First-principles data

crystal; method; remark; result
Y21.1Si14.6Al2.7O54.8N6.8 glass; r²SCAN with HSE06's shift; a learned potential made the glass; "calculated optical gap E_opt from Tauc extrapolation 5.13 eV; RI at 633 nm 1.852"
Al19.5La10.2Sc4.7Si4.7O60.9 glass; DFT (r2SCAN); a learned potential made the glass; calculated band gap (tail states included) 4.36 eV
Zr32.9Al3.7O47.6N15.9 glass; r²SCAN+rVV10; a learned potential made the glass; "ρ 5.392 g/cc; E-modulus 151 GPa; avg. CN of cations 6.05; average bond length 2.128 Å; formation energy -3.08 eV atom⁻¹"
amorphous Zn52Ga38Si10 oxide; r²SCAN+rVV10; a learned potential made the glass; "ρ 5.060 g/cc; E-modulus 94.0 GPa; avg. CN of cations 4.30; average bond length 1.914 Å; formation energy -1.93 eV atom⁻¹"
Zn20.9Si11Sn5.3In3.7O59.1 glass; DFT (r2SCAN); a learned potential made the glass; DC dielectric constant 10.5
amorphous Hf65Ta21Sc7Ti7 oxide; r²SCAN with HSE06's shift; a learned potential made the glass; "calculated optical gap E_opt from Tauc extrapolation 4.54 eV; RI at 633 nm 2.147"
Al20.6Si11Ti5.1O63.2 glass; r²SCAN+rVV10; a learned potential made the glass; "ρ 2.907 g/cc; E-modulus 105 GPa; avg. CN of cations 4.43; average bond length 1.768 Å; formation energy -3.11 eV atom⁻¹"
Zr21.6Hf10La5.6O45.2N17.6 glass; r²SCAN+rVV10; a learned potential made the glass; "ρ 6.809 g/cc; E-modulus 135 GPa; avg. CN of cations 6.23; average bond length 2.208 Å; formation energy -3.10 eV atom⁻¹"
Sn21.2Zn7.4Ga5.2Al3.4O62.8 glass; r²SCAN+rVV10; a learned potential made the glass; "ρ 5.976 g/cc; E-modulus 123 GPa; avg. CN of cations 5.26; average bond length 2.010 Å; formation energy -1.87 eV atom⁻¹"
Ti16.3Te17O66.7 glass; r²SCAN+rVV10; a learned potential made the glass; "ρ 4.745 g/cc; E-modulus 64.3 GPa; avg. CN of cations 4.64; average bond length 1.934 Å; formation energy -2.17 eV atom⁻¹"
amorphous (SiO₂)₀.₉₇₄(La₂O₃)₀.₀₂₆; r²SCAN+rVV10; a learned potential made the glass; "ρ 2.380 g/cc; E-modulus 62.6 GPa; avg. CN of cations 4.06; average bond length 1.668 Å; formation energy -3.00 eV atom⁻¹"
Si28.2Ba7.7Al6.8O23.5N33.8 glass; r²SCAN+rVV10; a learned potential made the glass; "ρ 3.532 g/cc; E-modulus 127 GPa; avg. CN of cations 4.66; average bond length 2.073 Å; formation energy -1.92 eV atom⁻¹"
GeSiTe glass (atomic ratio Ge:Si:Te = 7:21:72); r²SCAN with HSE06's shift; "a learned potential made the glass; this method failed a lab check: Tauc gap, between like materials"; calculated optical gap E_opt from Tauc extrapolation 0.946 eV
Si16Te17.3O66.7 glass; r²SCAN with HSE06's shift; a learned potential made the glass; "calculated optical gap E_opt from Tauc extrapolation 3.82 eV; RI at 633 nm 1.856"
Si15.9Sr15.9Ta9O37.3N21.9 glass; DFT (r2SCAN); a learned potential made the glass; calculated band gap (tail states included) 2.92 eV
Si17.4B8.7Ti8.7O65.2 glass; DFT (r2SCAN); a learned potential made the glass; DC dielectric constant 5.46
amorphous Ge27Si22Se27Te24; r²SCAN with HSE06's shift; "a learned potential made the glass; this method failed a lab check: Tauc gap, between like materials"; calculated optical gap E_opt from Tauc extrapolation 1.03 eV
Zn18.6Sn13Zr7.9O60.5 glass; DFT (r2SCAN); a learned potential made the glass; DC dielectric constant 16.1
Hf27La4.8Si2.4O65.9 glass; DFT (r2SCAN); a learned potential made the glass; DC dielectric constant 18.0
GeAsSbTeSe glass (atomic ratio Ge:As:Sb:Te:Se = 18:27:11:36.1:7.9); hybrid DFT (HSE06); a learned potential made the glass; calculated bandgap energy with band tails omitted 1.42 eV
GeSbSe glass (atomic ratio Ge:Sb:Se = 31:24:45); r²SCAN with HSE06's shift; "a learned potential made the glass; this method failed a lab check: Tauc gap, between like materials"; calculated optical gap E_opt from Tauc extrapolation 0.803 eV
Zn13.5Sn11.6In7.5W4.9O62.5 glass; r²SCAN with HSE06's shift; a learned potential made the glass; "calculated optical gap E_opt from Tauc extrapolation 3.02 eV; RI at 633 nm 2.062"
amorphous Ge33Se35Te32; r²SCAN+rVV10; a learned potential made the glass; "ρ 4.738 g/cc; E-modulus 18.8 GPa; average atomic coordination 2.68; average bond length 2.509 Å; formation energy -0.0786 eV atom⁻¹"
amorphous Si61La34Al5 oxynitride with 19% N; r²SCAN+rVV10; a learned potential made the glass; "ρ 4.188 g/cc; E-modulus 91.6 GPa; avg. CN of cations 5.07; average bond length 2.087 Å; formation energy -2.91 eV atom⁻¹"